With PET-OMat-S (machine-learned potential), we obtain for MgInBi [F-43m] a frequency of the lowest Γ-point optical mode (negative values denote imaginary frequencies) of 43.24 cm-1.

Calculations on In3B2As5 [I-4m2] with PET-MAD-S 1.6 (machine-learned potential) yield a frequency of the lowest Γ-point optical mode (negative values denote imaginary frequencies) of 34.81 cm-1.